Calculated properties

Crystal, Symmetry, Functional, Strontium electric field gradient (V_zz) [×10²¹ V/m²], η_Q(Sr), Absolute value of the nuclear quadrupole coupling constant of strontium [MHz], Maximum strontium nuclear quadrupole resonance (NQR) frequency [MHz], Gallium electric field gradient (V_zz) [×10²¹ V/m²], η_Q(Ga)
Sr2Pt4GaSb3, P-4m2, DFT-r2SCAN, -0.93, 0.16, 6.89, 1.15, -3.48, 0.00